Computed values

[PBEsol + Boltzmann transport with a constant mean free path] Al8Mo3 in C2/m, No. 12, crystal structure from r2SCAN, cell edges b, a, c in order of increasing length (remark: not checked against measurements; its Fermi surface is small, so slight doping could change this greatly; it has a gap, or nearly one, in some functional, so may be no metal): transverse orbital magnetoresistance Δρ/ρ (averaged over three axes, with field times mean free path at 100 T nm) = 3.8 %, transverse orbital magnetoresistance Δρ/ρ (averaged over three axes, with field times mean free path at 1000 T nm) = 170 %, longitudinal orbital magnetoresistance Δρ/ρ (averaged over three axes, with field times mean free path at 100 T nm) = 0.64 %, longitudinal orbital magnetoresistance Δρ/ρ (averaged over three axes, with field times mean free path at 1000 T nm) = 5.8 %
[r2SCAN+SOC + Boltzmann transport with a constant mean free path] Ca2AgSi3 in Fmmm, No. 69, r2SCAN-relaxed structure, a < b < c (remark: not checked against measurements): transverse orbital magnetoresistance Δρ/ρ (averaged over three axes, with field times mean free path at 100 T nm) = 0.69 %, transverse orbital magnetoresistance Δρ/ρ (averaged over three axes, with field times mean free path at 1000 T nm) = 34 %, longitudinal orbital magnetoresistance Δρ/ρ (averaged over three axes, with field times mean free path at 100 T nm) = 0.14 %, longitudinal orbital magnetoresistance Δρ/ρ (averaged over three axes, with field times mean free path at 1000 T nm) = 2.6 %
[r2SCAN + Boltzmann transport with a constant mean free path] LaMgAg in P-62m, r2SCAN structure (remark: not checked against measurements): transverse orbital magnetoresistance Δρ/ρ (averaged over three axes, with field times mean free path at 100 T nm) = 2.2 %, transverse orbital magnetoresistance Δρ/ρ (averaged over three axes, with field times mean free path at 1000 T nm) = 64 %, longitudinal orbital magnetoresistance Δρ/ρ (averaged over three axes, with field times mean free path at 100 T nm) = 1.3 %, longitudinal orbital magnetoresistance Δρ/ρ (averaged over three axes, with field times mean free path at 1000 T nm) = 25 %
[r2SCAN + Boltzmann transport with a constant mean free path] B2 YRh in Pm-3m, No. 221, after r2SCAN structural relaxation (remark: not checked against measurements): transverse orbital magnetoresistance Δρ/ρ (averaged over three axes, with field times mean free path at 100 T nm) = 3.8 %, transverse orbital magnetoresistance Δρ/ρ (averaged over three axes, with field times mean free path at 1000 T nm) = 68 %, longitudinal orbital magnetoresistance Δρ/ρ (averaged over three axes, with field times mean free path at 100 T nm) = 0.33 %, longitudinal orbital magnetoresistance Δρ/ρ (averaged over three axes, with field times mean free path at 1000 T nm) = 3.9 %